Simulation summary

Y3Mg3RhIr2 (space group P-62m); r²SCAN; intraband plasma frequency 3.28 eV; √⟨v_F²⟩ 4.26 ×10⁵ m/s; ρλ 21.1 ×10⁻¹⁶ Ω m²; smallest principal plasma frequency 3.23 eV; max. plasma freq. 3.37 eV; resistivity scaling figure of merit ρλ for the best axis 20.5 ×10⁻¹⁶ Ω m²